Relaxed structures from a DFT study of an O vacancy near the interface of HfO2 on In-terminated InP(001)

They can include metastable forms and reference structures, such as a clean host or a free molecule. Learned potentials proposed many of the starting structures, and made any amorphous part.

A reaction's end (H3Hf40In48O90P40, charge +1), relaxed in r2SCAN:
221
Lattice="11.8136 0 0 0 11.8136 0 -0.8021 0.7051 27.9106" pbc="T T T"
In 9.214 5.588 0.12
O 1.313 1.61 0.189
In 5.275 9.219 0.241
In 11.557 8.976 0.316
H 9.807 10.498 0.498
In 8.813 0.192 0.625
In 11.508 3.111 0.628
In 2.738 0.137 1.123
P 7.188 4.541 1.451
P 3.999 7.55 1.643
P 10.022 7.48 1.639
P 1.253 4.821 1.677
P 6.958 10.542 1.676
P 4.312 1.943 1.793
P 1.053 10.4 2.009
P 10.032 1.763 2.146
In 5.662 6.075 2.971
In 8.465 9.021 3.085
In 2.67 3.347 3.212
In 11.526 6.117 3.236
In 5.623 0.22 3.252
In 8.413 3.259 3.335
In 2.653 8.928 3.342
In 11.498 0.185 3.464
P 7.045 7.529 4.592
P 1.261 1.748 4.695
P 4.214 4.731 4.658
P 10.002 4.683 4.723
P 9.938 10.433 4.69
P 4.111 10.54 4.699
P 7.043 1.675 4.774
P 1.134 7.541 4.794
In 5.605 9.022 6.128
In 2.651 0.216 6.196
In 5.557 3.183 6.19
In 11.491 3.152 6.153
In 2.688 6.101 6.201
In 8.513 6.134 6.185
In 11.459 9.052 6.212
In 8.542 11.965 6.187
P 10.046 1.627 7.632
P 1.154 4.633 7.618
P 7.08 10.47 7.639
P 1.139 10.556 7.648
P 4.098 1.709 7.667
P 7.055 4.629 7.667
P 4.13 7.598 7.671
P 9.999 7.572 7.673
In 5.602 11.994 9.044
In 8.55 3.106 9.089
In 2.582 3.172 9.122
In 11.504 6.101 9.118
In 2.609 9.067 9.124
In 5.579 6.096 9.162
In 8.55 9.025 9.173
In 11.484 11.984 9.186
P 10.036 4.582 10.547
P 4.118 10.572 10.534
P 7.083 1.596 10.551
P 1.126 1.72 10.626
P 4.013 4.664 10.616
P 7.096 7.526 10.636
P 1.124 7.599 10.612
P 10.062 10.441 10.675
In 5.516 3.078 11.906
In 5.594 9.085 11.975
In 2.65 12.051 12.003
In -0.312 3.225 12.125
In 8.581 5.982 12.082
In 8.537 11.914 12.064
In 2.558 6.171 12.15
In -0.341 8.934 12.26
P 6.966 4.488 13.393
P 9.935 1.701 13.484
P 4.126 7.724 13.506
P 1.285 10.556 13.498
P 4.151 1.646 13.554
P 7.059 10.428 13.559
P 1.036 4.758 13.689
P 10.008 7.329 13.687
In 2.927 3.493 14.749
In 11.311 11.851 14.709
In 5.663 6.157 14.753
In 8.104 2.785 14.893
In 8.418 8.825 15.024
In 5.684 11.985 14.997
In 2.932 9.355 15.057
O 10.167 10.152 15.206
In -0.4 6.114 15.546
O 4.058 5.125 15.613
H 8.979 3.98 15.826
O 7.088 1.349 15.948
O 7.13 7.142 15.892
O 4.4 10.593 16.061
H 1.999 8.723 16.35
O 2.591 3.172 16.76
O -0.451 7.884 16.773
O -0.234 11.81 16.773
O 10.48 5.053 17.099
O 1.136 5.716 17.081
Hf 10.711 9.837 17.087
O 8.61 9.004 17.188
Hf 3.271 5.194 17.483
O 5.002 1.145 17.738
O 6.935 3.513 17.674
O 9.113 2.009 17.848
Hf 8.876 4.093 17.823
O 6.778 11.195 17.827
O 3.041 7.21 17.908
Hf 7.226 7.351 17.905
Hf 4.786 10.875 17.998
Hf 7.079 1.473 18.153
Hf 3.281 2.037 18.245
O 0.34 2.62 18.161
Hf 0.979 7.521 18.233
O 5.406 6.251 18.321
O 5.838 8.748 18.345
O 0.639 9.533 18.308
Hf 10.93 1.088 18.397
O 4.391 3.814 18.43
O 9.763 11.069 18.39
O 2.871 11.777 18.447
Hf 0.084 4.501 18.663
O 7.829 5.57 18.803
Hf 8.084 10.135 19.028
O 2.039 4.878 19.178
O 10.007 3.993 19.437
Hf 6.029 4.532 19.405
Hf 4.286 7.663 19.445
O 8.436 8.011 19.474
O -0.324 6.767 19.639
O 3.963 9.77 19.564
O 0.41 11.839 19.643
Hf 1.847 10.421 19.684
O 6.353 2.568 19.877
O 2.104 8.154 20.031
O 7.737 12.221 19.952
O 3.028 2.471 20.173
O 10.397 1.483 20.529
O 4.118 5.662 20.535
O 6.772 9.822 20.658
O 9.549 10.017 20.666
O 4.986 12.113 20.712
O 0.294 4.117 20.75
Hf 9.592 7.013 20.887
Hf 2.276 4.323 21.127
Hf 10.947 11.469 21.264
Hf 6.768 1.392 21.415
Hf 10.257 3.34 21.367
O 4.812 8.03 21.449
O 0.583 9.895 21.396
O 6.47 4.99 21.478
Hf 4.94 10.212 21.486
O 2.84 11.045 21.54
O 9.259 5.187 21.656
Hf 0.997 7.757 21.697
Hf 3.378 1.262 21.764
O 8.245 2.735 22.066
Hf 8.184 9.963 22.102
O 10.952 7.606 22.183
O 1.967 2.708 22.331
Hf 5.004 6.142 22.339
O 8.326 7.94 22.346
O 1.834 5.971 22.388
O 4.984 2.133 22.537
O 0.431 12.268 22.635
O 6.628 11.36 22.654
O 9.556 11.377 22.788
Hf 7.834 4.555 23.138
O -0.627 3.483 23.233
O 3.947 4.585 23.172
O 1.862 8.575 23.327
Hf 1.622 10.697 23.26
O 4.491 10.105 23.465
O 2.732 0.747 23.75
O 6.552 6.096 23.824
Hf 0.744 2.117 23.884
O 9.119 5.931 24.148
O 4.046 6.888 24.175
O 8.117 9.808 24.186
O -0.152 10.052 24.183
O 6.556 3.257 24.349
Hf 4.604 3.013 24.406
Hf 2.268 5.727 24.469
Hf 8.146 7.716 24.459
Hf 6.246 10.814 24.627
O 10.779 0.97 24.709
O 8.96 3.482 24.657
O 2.15 3.648 24.684
O 0.195 6.158 24.679
Hf 9.859 10.862 24.741
O 6.114 8.539 24.756
O 5.227 0.855 24.933
Hf 10.494 4.724 25.033
Hf 3.732 8.819 24.981
Hf 0.122 8.23 25.107
O 2.361 10.358 25.176
O 9.905 8.46 25.273
O 7.932 11.966 25.323
Hf 7.822 2.123 25.602
O 2.093 7.566 25.638
Hf 5.581 6.574 25.701
O -0.095 3.263 25.84
Hf 3.399 12.088 25.761
O 1.406 1.233 25.86
O 4.963 4.663 25.963
O 4.786 10.419 26.093
O 3.714 2.382 26.348
O 7.476 6.862 26.3
Hf -0.614 1.197 26.601
Hf 1.844 3.251 26.667
O 2.154 5.202 26.729
O 4.452 7.856 26.727
O 10.679 11.068 26.663
O 9.395 1.974 26.988
O 9.88 5.098 27.029
O 0.178 8.369 27.127
O 6.755 2.276 27.284
O 3.146 11.591 27.735
In 5.144 3.506 27.79
In 1.786 7.037 27.764

A reaction's end (H3Hf40In48O90P40, charge +1), relaxed in HSE06:
221
Lattice="11.8136 0 0 0 11.8136 0 -0.8021 0.7051 27.9106" pbc="T T T"
In 9.219 5.599 0.125
O 1.321 1.621 0.189
In 11.593 8.986 0.34
In 5.288 9.284 0.277
H 9.81 10.517 0.544
In 8.825 0.211 0.65
In 11.543 3.142 0.658
In 2.747 0.16 1.134
P 7.211 4.541 1.475
P 10.043 7.489 1.645
P 4.031 7.566 1.636
P 1.286 4.836 1.706
P 6.979 10.563 1.715
P 4.331 1.946 1.815
P 1.075 10.416 2.03
P 10.059 1.782 2.151
In 5.682 6.084 2.977
In 8.489 9.025 3.096
In 2.693 3.351 3.232
In 11.54 6.128 3.245
In 5.636 0.233 3.281
In 8.44 3.265 3.348
In 2.678 8.932 3.342
In 11.509 0.196 3.474
P 7.061 7.537 4.597
P 1.274 1.753 4.705
P 4.233 4.743 4.665
P 10.022 4.692 4.732
P 9.954 10.444 4.699
P 4.123 10.544 4.709
P 7.064 1.689 4.785
P 1.153 7.552 4.794
In 5.618 9.027 6.131
In 2.661 0.219 6.201
In 8.554 0.158 6.193
In 5.574 3.192 6.195
In 11.506 3.158 6.159
In 2.698 6.108 6.201
In 8.526 6.139 6.185
In 11.475 9.058 6.212
P 10.056 1.635 7.632
P 1.166 4.64 7.618
P 7.088 10.476 7.639
P 1.15 10.56 7.649
P 4.109 1.714 7.663
P 7.069 4.637 7.668
P 4.14 7.604 7.667
P 10.012 7.578 7.667
In 5.605 11.996 9.041
In 8.559 3.11 9.087
In 2.592 3.175 9.116
In 11.509 6.103 9.113
In 2.617 9.069 9.121
In 5.586 6.102 9.153
In 8.559 9.026 9.163
In 11.492 11.988 9.179
P 7.087 1.602 10.54
P 10.042 4.586 10.544
P 4.121 10.574 10.529
P 1.13 1.724 10.615
P 4.02 4.67 10.602
P 7.103 7.529 10.624
P 1.128 7.601 10.602
P 10.069 10.442 10.659
In 5.522 3.086 11.889
In 5.597 9.081 11.961
In 8.539 11.91 12.04
In 2.647 12.052 11.991
In -0.308 3.223 12.117
In 8.581 5.984 12.071
In 2.558 6.169 12.134
In -0.341 8.932 12.243
P 6.968 4.49 13.38
P 4.151 1.655 13.525
P 9.934 1.691 13.463
P 4.123 7.722 13.486
P 7.066 10.424 13.536
P 1.278 10.557 13.481
P 1.044 4.755 13.675
P 10.006 7.332 13.674
In 2.93 3.487 14.744
In 5.651 6.151 14.736
In 11.298 11.839 14.697
In 8.098 2.766 14.865
In 8.413 8.822 15.014
In 2.942 9.371 15.027
In 5.685 11.986 14.954
O 10.156 10.147 15.192
In -0.407 6.107 15.528
O 4.057 5.118 15.608
H 8.96 3.961 15.803
O 7.052 1.364 15.925
O 7.096 7.148 15.881
O 4.407 10.619 16.026
H 2.07 8.775 16.375
O -0.421 7.892 16.724
O 2.6 3.149 16.75
O -0.254 11.803 16.755
O 10.468 5.033 17.061
O 1.124 5.702 17.066
Hf 10.706 9.836 17.07
O 8.604 8.995 17.173
Hf 3.241 5.174 17.471
O 6.93 3.511 17.688
O 4.994 1.131 17.757
O 9.095 2.003 17.834
Hf 8.87 4.084 17.804
O 6.766 11.192 17.82
O 3.024 7.181 17.914
Hf 7.205 7.361 17.894
Hf 4.777 10.859 17.974
Hf 7.063 1.468 18.149
O 0.299 2.618 18.14
Hf 0.963 7.512 18.212
Hf 3.282 2.029 18.253
O 5.806 8.756 18.321
O 0.621 9.522 18.311
Hf 10.911 1.082 18.389
O 4.382 3.819 18.43
O 5.41 6.265 18.367
O 9.747 11.063 18.363
O 2.867 11.768 18.442
Hf 0.062 4.506 18.651
O 7.831 5.576 18.771
Hf 8.074 10.144 19.026
O 2.022 4.839 19.16
O 9.988 3.989 19.425
Hf 6.033 4.526 19.393
Hf 4.264 7.662 19.449
O -0.359 6.711 19.549
O 8.415 8.019 19.465
O 3.949 9.768 19.564
O 0.393 11.826 19.636
Hf 1.835 10.418 19.682
O 6.339 2.562 19.878
O 7.712 12.225 19.938
O 2.078 8.145 20.027
O 3.017 2.456 20.179
O 10.39 1.476 20.527
O 4.071 5.658 20.562
O 0.275 4.114 20.74
O 6.765 9.822 20.661
O 9.527 10.05 20.65
O 4.977 12.114 20.749
Hf 9.565 6.987 20.852
Hf 2.255 4.314 21.112
Hf 10.944 11.469 21.266
Hf 6.749 1.389 21.413
Hf 10.247 3.338 21.358
O 4.801 8.024 21.442
O 0.584 9.898 21.406
O 6.455 4.997 21.471
Hf 4.935 10.206 21.491
O 2.835 11.039 21.547
O 9.24 5.173 21.65
Hf 1.006 7.759 21.71
Hf 3.37 1.261 21.781
O 8.233 2.732 22.069
O 10.95 7.586 22.095
Hf 8.183 9.955 22.103
O 1.963 2.711 22.337
Hf 4.992 6.135 22.341
O 8.339 7.936 22.341
O 1.829 5.963 22.393
O 4.973 2.138 22.551
O 0.428 12.266 22.638
O 6.636 11.352 22.66
O 9.572 11.338 22.801
Hf 7.829 4.544 23.14
O -0.646 3.474 23.231
O 3.958 4.592 23.221
O 1.835 8.568 23.347
Hf 1.613 10.694 23.269
O 4.507 10.088 23.476
O 2.719 0.739 23.756
O 6.553 6.092 23.822
Hf 0.731 2.118 23.885
O 9.118 5.921 24.146
O 4.046 6.89 24.183
O 8.111 9.798 24.188
O -0.143 10.052 24.216
Hf 4.615 3.015 24.423
O 6.563 3.243 24.36
Hf 2.263 5.734 24.472
Hf 8.15 7.708 24.457
Hf 6.244 10.805 24.632
O 10.776 0.955 24.723
O 8.951 3.488 24.675
O 2.124 3.658 24.682
O 0.187 6.17 24.693
O 6.12 8.529 24.774
Hf 9.855 10.847 24.758
O 5.215 0.841 24.94
Hf 10.489 4.722 25.043
Hf 3.749 8.811 25.009
Hf 0.133 8.237 25.142
O 2.377 10.354 25.177
O 9.91 8.464 25.269
O 7.929 11.958 25.323
Hf 7.829 2.114 25.616
Hf 5.59 6.562 25.703
O 2.098 7.566 25.653
O -0.106 3.253 25.837
Hf 3.393 12.087 25.764
O 1.401 1.238 25.863
O 4.989 4.651 26.003
O 4.791 10.414 26.119
O 3.708 2.386 26.346
O 7.487 6.854 26.303
Hf -0.619 1.2 26.608
Hf 1.841 3.253 26.654
O 2.148 5.204 26.735
O 4.458 7.825 26.725
O 10.67 11.066 26.688
O 9.388 1.96 26.997
O 9.891 5.097 27.057
O 0.195 8.368 27.158
O 6.757 2.263 27.299
O 3.143 11.612 27.747
In 5.165 3.504 27.814
In 1.812 7.036 27.774

A reaction's end (H3Hf40In48O90P40, charge +1), relaxed in HSE06:
221
Lattice="11.8136 0 0 0 11.8136 0 -0.8021 0.7051 27.9106" pbc="T T T"
In 9.224 5.605 0.137
O 1.328 1.623 0.177
In 11.601 8.983 0.327
In 5.288 9.288 0.269
H 9.813 10.516 0.525
In 8.825 0.204 0.656
In 11.551 3.144 0.665
In 2.755 0.163 1.132
P 7.221 4.545 1.476
P 10.057 7.493 1.643
P 4.032 7.567 1.625
P 1.3 4.837 1.694
P 6.983 10.558 1.71
P 4.342 1.946 1.807
P 1.082 10.415 2.015
P 10.067 1.777 2.144
In 5.687 6.09 2.975
In 8.498 9.024 3.096
In 2.707 3.354 3.228
In 11.556 6.13 3.242
In 5.648 0.233 3.28
In 8.455 3.266 3.347
In 2.687 8.935 3.334
In 11.521 0.194 3.469
P 7.073 7.535 4.59
P 1.289 1.751 4.692
P 4.248 4.742 4.659
P 10.041 4.689 4.723
P 9.968 10.443 4.692
P 4.136 10.543 4.697
P 7.082 1.687 4.776
P 1.17 7.551 4.785
In 5.632 9.028 6.126
In 2.678 0.219 6.193
In 8.572 0.159 6.191
In 5.595 3.193 6.19
In 11.527 3.156 6.156
In 2.714 6.109 6.198
In 8.54 6.132 6.178
In 11.491 9.055 6.206
P 10.08 1.631 7.625
P 4.133 1.71 7.646
P 1.189 4.635 7.611
P 7.105 10.477 7.627
P 1.171 10.555 7.635
P 7.09 4.633 7.664
P 4.158 7.602 7.659
P 10.03 7.568 7.651
In 5.627 11.999 9.038
In 8.586 3.107 9.087
In 2.631 3.176 9.107
In 11.523 6.093 9.105
In 8.579 9.021 9.144
In 2.637 9.068 9.114
In 5.603 6.1 9.151
In 11.52 11.982 9.174
P 7.107 1.601 10.53
P 10.068 4.582 10.542
P 4.142 10.571 10.522
P 1.176 1.715 10.592
P 4.052 4.664 10.604
P 7.124 7.533 10.605
P 1.146 7.593 10.587
P 10.096 10.425 10.635
In 5.597 3.119 11.915
In 5.614 9.073 11.951
In 8.569 11.905 12.015
In 2.68 12.053 11.993
In -0.275 3.191 12.096
In 8.57 5.965 12.06
In 2.572 6.158 12.117
In -0.318 8.924 12.227
P 9.976 1.664 13.409
P 7.069 4.449 13.427
P 4.198 1.659 13.514
P 4.134 7.711 13.477
P 7.098 10.413 13.512
P 1.305 10.544 13.473
P 1.058 4.746 13.669
P 10.015 7.324 13.653
In 2.95 3.476 14.72
In 5.687 6.126 14.662
In 11.312 11.826 14.669
In 5.795 12.039 14.923
In 8.421 8.803 15.001
In 2.98 9.384 15.01
In 8.517 2.947 15.113
O 10.157 10.138 15.19
In -0.433 6.096 15.513
O 4.132 5.067 15.629
O 7.095 7.132 15.878
O 7.127 1.36 15.973
O 4.455 10.646 15.981
H 2.143 8.844 16.409
O 2.595 3.143 16.739
H 6.235 3.519 16.745
O -0.423 7.889 16.723
O -0.291 11.814 16.749
O 10.416 5.06 17.083
O 1.095 5.689 17.065
Hf 10.693 9.835 17.062
O 8.605 8.975 17.186
O 6.783 3.498 17.53
Hf 3.225 5.16 17.451
O 4.998 1.128 17.784
Hf 8.854 4.085 17.782
O 6.762 11.144 17.848
O 3.008 7.168 17.895
Hf 7.177 7.314 17.879
Hf 4.762 10.859 17.925
O 9.05 2.022 17.974
Hf 7.089 1.361 18.12
O 0.27 2.628 18.131
Hf 3.262 2.012 18.24
Hf 0.958 7.518 18.205
O 5.794 8.723 18.303
O 0.612 9.527 18.303
Hf 10.9 1.075 18.392
O 4.36 3.801 18.437
O 5.368 6.25 18.364
O 9.725 11.058 18.373
O 2.85 11.759 18.395
Hf 0.047 4.509 18.651
O 7.712 5.475 18.741
Hf 8.082 10.074 19.033
O 2.017 4.853 19.162
O 9.98 4.027 19.42
Hf 4.252 7.684 19.421
Hf 5.908 4.575 19.522
O 8.398 7.937 19.462
O 3.958 9.785 19.536
O -0.327 6.762 19.611
O 0.387 11.832 19.623
Hf 1.833 10.422 19.662
O 6.482 2.624 19.808
O 2.097 8.163 20.004
O 7.704 12.17 19.97
O 2.997 2.44 20.165
O 10.386 1.474 20.534
O 4.142 5.573 20.561
O 0.265 4.113 20.734
O 6.756 9.777 20.663
O 9.531 9.985 20.653
O 4.984 12.14 20.742
Hf 9.581 7.018 20.908
Hf 2.234 4.304 21.107
Hf 10.227 3.342 21.347
Hf 10.939 11.458 21.256
Hf 6.76 1.411 21.384
O 4.759 8.008 21.422
O 0.585 9.896 21.381
O 6.45 4.993 21.529
Hf 4.936 10.22 21.471
O 2.838 11.048 21.523
O 9.238 5.196 21.662
Hf 1.006 7.756 21.683
Hf 3.373 1.268 21.781
O 8.236 2.744 22.077
Hf 8.171 9.971 22.105
O 10.968 7.6 22.168
O 1.958 2.71 22.328
O 1.861 5.971 22.363
Hf 4.982 6.151 22.378
O 8.333 7.948 22.357
O 4.98 2.174 22.525
O 6.632 11.369 22.643
O 0.422 12.261 22.619
O 9.57 11.341 22.786
O -0.655 3.47 23.214
Hf 7.836 4.554 23.166
Hf 1.615 10.693 23.248
O 3.958 4.605 23.253
O 1.839 8.571 23.32
O 4.514 10.085 23.453
O 2.716 0.735 23.737
O 6.549 6.106 23.839
Hf 0.714 2.119 23.873
O 9.114 5.936 24.167
O 4.048 6.898 24.193
O 8.101 9.813 24.182
O -0.141 10.059 24.197
Hf 4.63 3.022 24.428
O 6.573 3.25 24.369
Hf 2.264 5.733 24.476
Hf 8.143 7.726 24.472
Hf 6.238 10.824 24.621
O 10.776 0.955 24.716
O 8.96 3.497 24.68
O 2.103 3.658 24.668
O 0.192 6.165 24.678
O 6.118 8.537 24.778
Hf 9.858 10.848 24.752
O 5.206 0.851 24.915
Hf 3.75 8.822 25.002
Hf 10.49 4.733 25.058
Hf 0.131 8.237 25.109
O 2.377 10.36 25.157
O 9.907 8.493 25.26
O 7.926 11.967 25.312
Hf 7.843 2.118 25.623
O 2.094 7.578 25.635
Hf 5.59 6.573 25.723
O 1.4 1.241 25.849
O -0.112 3.252 25.83
Hf 3.385 12.095 25.753
O 5 4.657 26.014
O 4.788 10.428 26.104
O 3.705 2.392 26.329
O 7.486 6.873 26.317
Hf -0.615 1.201 26.605
Hf 1.841 3.256 26.64
O 2.154 5.214 26.704
O 4.45 7.844 26.725
O 10.672 11.067 26.675
O 9.395 1.961 26.995
O 9.897 5.105 27.059
O 0.189 8.364 27.128
O 6.757 2.257 27.295
O 3.142 11.616 27.733
In 5.177 3.509 27.824
In 1.807 7.044 27.761

A reaction's end (H3Hf40In48O90P40, charge +1), relaxed in r2SCAN:
221
Lattice="11.8136 0 0 0 11.8136 0 -0.8021 0.7051 27.9106" pbc="T T T"
In 9.191 5.59 0.125
O 1.277 1.628 0.194
In 5.298 9.215 0.234
In 11.626 8.848 0.266
H 9.815 10.491 0.55
In 8.839 0.175 0.609
In 11.554 3.14 0.743
In 2.733 0.119 1.095
P 7.166 4.547 1.437
P 3.987 7.545 1.601
P 10.018 7.477 1.637
P 1.308 4.866 1.677
P 6.96 10.557 1.674
P 4.288 1.943 1.77
P 1.043 10.379 1.959
P 10.019 1.763 2.144
In 5.647 6.092 2.955
In 8.472 9.04 3.071
In 5.616 0.235 3.236
In 2.675 3.359 3.212
In 11.541 6.128 3.226
In 8.41 3.278 3.323
In 2.662 8.945 3.309
In 11.505 0.176 3.434
P 7.044 7.547 4.571
P 1.258 1.751 4.673
P 4.219 4.749 4.652
P 10.002 4.704 4.708
P 9.946 10.447 4.682
P 4.108 10.557 4.684
P 7.034 1.701 4.758
P 1.143 7.569 4.778
In 11.494 3.167 6.127
In 5.614 9.049 6.106
In 2.658 0.242 6.184
In 8.551 0.185 6.16
In 5.569 3.217 6.189
In 2.697 6.133 6.185
In 8.521 6.168 6.169
In 11.475 9.078 6.205
P 10.049 1.658 7.617
P 1.152 4.662 7.587
P 7.085 10.51 7.612
P 1.143 10.595 7.644
P 4.102 1.742 7.655
P 7.067 4.672 7.664
P 4.14 7.634 7.655
P 10.004 7.609 7.664
In 5.62 12.037 9.027
In 8.566 3.148 9.076
In 2.581 3.214 9.098
In 11.514 6.13 9.096
In 2.63 9.114 9.106
In 5.598 6.155 9.155
In 8.57 9.094 9.152
In 11.49 12.028 9.183
P 7.1 1.639 10.538
P 10.059 4.613 10.539
P 4.135 10.623 10.522
P 1.13 1.772 10.62
P 4.018 4.709 10.577
P 7.116 7.61 10.62
P 1.126 7.652 10.58
P 10.052 10.516 10.687
In 5.539 3.136 11.872
In 8.581 6.027 12.033
In 5.634 9.178 11.98
In 2.657 12.099 11.983
In -0.338 3.227 12.147
In 2.592 6.241 12.092
In 8.568 12.035 12.11
In -0.325 8.999 12.223
P 6.988 4.548 13.328
P 4.176 1.686 13.52
P 4.141 7.796 13.463
P 1.286 10.614 13.483
P 9.907 1.809 13.604
P 1.071 4.832 13.642
P 7.07 10.539 13.602
P 10.014 7.385 13.654
In 2.951 3.526 14.671
In 5.689 6.215 14.656
In 11.3 11.878 14.709
In 8.421 8.879 14.989
In 2.901 9.374 15.029
In 5.707 12.112 15.06
In 8.19 3.184 15.153
O 10.278 10.083 15.213
In -0.313 6.242 15.472
O 4.092 5.167 15.575
O 7.117 7.196 15.861
O 6.931 1.639 16.022
H 10.768 3.73 16.042
O 4.306 10.664 16.045
H 1.916 8.49 16.154
O 2.426 3.259 16.696
O 10.785 4.431 16.71
O -0.233 11.826 16.778
O 11.223 7.746 16.981
O 1.063 5.743 17.116
Hf 10.728 9.812 17.103
O 8.606 9.081 17.157
Hf 3.136 5.19 17.34
O 4.848 1.221 17.752
Hf 8.879 4.134 17.808
O 6.694 11.32 17.755
O 9.046 2.048 17.916
O 3.137 7.16 17.899
Hf 7.325 7.446 17.862
O 6.979 3.801 18.044
Hf 4.707 10.939 17.967
Hf 6.954 1.589 18.164
Hf 3.053 2.028 18.239
O 5.804 8.822 18.221
O 0.736 9.464 18.212
O 0.685 2.313 18.326
O 9.712 11.119 18.279
Hf 10.859 1.028 18.417
O 4.236 3.89 18.353
Hf 0.99 7.463 18.375
O 2.785 11.779 18.483
Hf 0.288 4.193 18.597
O 8.669 5.983 18.659
O 5.812 6.325 18.722
Hf 7.999 10.291 18.99
O 1.99 5.068 19.225
O 10.225 3.929 19.277
Hf 4.388 7.726 19.397
O 8.287 8.239 19.508
Hf 5.705 4.452 19.617
O 3.958 9.786 19.55
O 0.292 11.69 19.596
Hf 1.816 10.367 19.716
O 6.123 2.512 19.917
O 7.668 12.296 19.868
O -0.406 7.102 19.981
O 2.129 8.152 20.023
O 3.048 2.515 20.161
O 10.401 1.469 20.519
Hf 9.416 6.904 20.532
O 4.095 5.518 20.604
O 6.725 9.898 20.647
O 9.497 10.19 20.578
O 0.343 4.052 20.693
O 4.957 12.096 20.743
Hf 2.293 4.352 21.193
Hf 10.285 3.34 21.333
Hf 10.957 11.476 21.313
Hf 6.729 1.373 21.442
O 4.853 7.973 21.403
O 0.529 9.864 21.413
O 6.456 4.948 21.525
O 9.252 5.151 21.535
Hf 4.904 10.218 21.471
O 2.802 11.068 21.527
Hf 3.346 1.264 21.77
Hf 0.979 7.785 21.78
O 8.239 2.717 21.996
Hf 8.205 9.915 22.048
O 8.487 7.885 22.233
O 1.961 2.712 22.335
O 1.811 5.966 22.426
Hf 5 6.134 22.386
O 4.968 2.111 22.541
O 0.476 12.268 22.627
O 6.723 11.409 22.652
O 9.607 11.255 22.831
O -0.532 7.649 22.947
Hf 7.849 4.49 23.137
O 2.247 8.716 23.083
O -0.655 3.375 23.163
O 3.914 4.548 23.16
Hf 1.638 10.678 23.309
O 4.587 10.149 23.454
O 2.769 0.768 23.777
O 6.576 6.075 23.808
Hf 0.737 2.084 23.907
O 9.13 5.85 24.145
O 8.087 9.722 24.116
O 4.056 6.815 24.174
O 6.549 3.246 24.301
O -0.072 9.982 24.278
Hf 4.588 2.991 24.414
Hf 8.116 7.647 24.399
Hf 2.254 5.647 24.489
O 8.937 3.361 24.627
Hf 6.283 10.78 24.612
O 10.842 0.864 24.722
O 2.175 3.566 24.702
O 6.086 8.461 24.724
O 0.195 5.875 24.829
Hf 9.873 10.75 24.784
Hf -0.089 8.01 24.933
Hf 3.721 8.794 24.873
O 5.32 0.866 24.967
Hf 10.427 4.612 25.142
O 2.441 10.367 25.169
O 9.793 8.481 25.345
O 7.975 11.865 25.337
O 1.989 7.571 25.41
Hf 7.753 2.029 25.575
Hf 5.558 6.558 25.711
O -0.083 3.164 25.789
Hf 3.456 12.072 25.782
O 1.444 1.178 25.941
O 4.979 4.629 25.93
O 4.839 10.384 26.083
O 7.474 6.839 26.277
O 3.737 2.363 26.364
Hf -0.63 1.146 26.619
Hf 1.851 3.205 26.684
O 2.215 5.176 26.715
O 4.327 7.796 26.669
O 10.655 11.017 26.704
O 9.356 1.896 26.928
O 9.836 5.022 27.083
O 0.111 8.181 27.076
O 6.748 2.254 27.279
In 1.827 7.069 27.626
O 3.196 11.585 27.746
In 5.148 3.494 27.787
